MgTi5N6 [C2/m], (131) surface by DFT-r2SCAN → surface energy 1.4 J/m²